DFT results

Ag4 La3 Ni2 (space group C2/m) / DFT-r2SCAN / resistivity times mean free path along worst axis 22.1 ×10⁻¹⁶ Ω m²
Rb2 S3 Si1 (space group C2/m) / r2SCAN+rVV10 / shear modulus 9.3 GPa / Young's modulus 24.3 GPa / Poisson ratio 0.31 / density 2.82 g/cm³ / hydrostatic bulk modulus 20.6 GPa / universal anisotropy index 3.0
Rb3Mn2Br7 (space group I4/mmm) / DFT-HSE06 / calculated band gap 4.45 eV
In1 Se8 Ti4 (space group R-3m) / r2SCAN+rVV10 / plasma frequency 1.91 eV / rms Fermi velocity 2.98 ×10⁵ m/s / resistivity times mean free path 42.1 ×10⁻¹⁶ Ω m² / lowest plasma frequency 0.96 eV / highest plasma frequency 2.24 eV / resistivity times mean free path along best axis 31.2 ×10⁻¹⁶ Ω m²
pyrochlore Ca2Ru2O7 / DFT-r2SCAN / mean Bader basin volume (Ca) 11.6 Å³ / mean Bader basin volume (Ru) 9.8 Å³ / mean Bader basin volume (O) 12.8 Å³
Al1 Hf3 N1 (space group Cmcm) / DFT-r2SCAN / quadrupole coupling size (N) 0.309 MHz / highest NQR line (N) 0.274 MHz
Ni2 Rh1 W1 (space group Pmmn) / DFT-r2SCAN / electrons per atom (filled shells, W 5d) 4.9 / band centre from the Fermi level (filled shells, W 5d) -3.56 eV / electrons per atom (filled shells, Ni 3d) 8.8 / band centre from the Fermi level (filled shells, Ni 3d) -2.27 eV / electrons per atom (filled shells, Rh 4d) 8.3 / band centre from the Fermi level (filled shells, Rh 4d) -3.65 eV
aluminum monotelluride (space group C2/m) / r2SCAN+rVV10 / bulk over shear modulus 1.69 / longitudinal sound speed 3.08 km/s / transverse sound speed 1.77 km/s / mean sound speed 1.97 km/s / Debye temperature 186 K / minimum lattice thermal conductivity 0.37 W/(m K)
Dy2 Hf2 Mo7 O28 (space group C2/c) / DFT-r2SCAN / mean Bader charge (Dy) 2.35 e / mean Bader charge (Hf) 2.80 e / mean Bader charge (Mo) 2.77 e / mean Bader charge (O) -1.06 e
La6PdAg2 (space group Amm2) / DFT-r2SCAN / magnetisation 0.063 T / spin polarisation at Fermi level -23 %
Cr23C6-type Co23B6 / DFT-r2SCAN / net magnetic moment 1.19 μB per atom
C6 Co1 K2 N6 Na1 (space group P21/c) / DFT-r2SCAN / quadrupole coupling size (Na) 0.426 MHz / highest NQR line (Na) 0.216 MHz / field gradient Vzz (Co) -0.27 ×10²¹ V/m² / field gradient's asymmetry (Co) 0.32 / quadrupole coupling size (Co) 2.70 MHz / highest NQR line (Co) 0.572 MHz
Ag1 Be2 F8 Rb3 (space group P-3m1) / DFT-r2SCAN / nearest neighbours (Be–F) 1.51 Å / nearest neighbours (Ag–F) 2.42 Å / nearest neighbours (Rb–F) 2.68 Å
CuHPO3·2H2O (space group P21/c) / r2SCAN+rVV10 / electron mass within layers 15 m_e / electron density of states mass 20 m_e / effective density of conduction states at 300 K 2.2e+21 per cm³ / distance to the next conduction band of its spin 0.00 eV / hole mass 21 m_e / hole mass within layers 20 m_e
η-AuSn4 (space group Ccce) / DFT-r2SCAN / interband ε2 (3 eV) 14 / interband ε2 (5 eV) 3.3
I8 In2 Sn1 (space group C2/m) / r2SCAN+rVV10 / field gradient Vzz (In) -5.13 ×10²¹ V/m² / field gradient's asymmetry (In) 0.64 / quadrupole coupling size (In) 95.8 MHz / highest NQR line (In) 15.4 MHz / field gradient Vzz (Sn) 2.23 ×10²¹ V/m² / field gradient's asymmetry (Sn) 0.75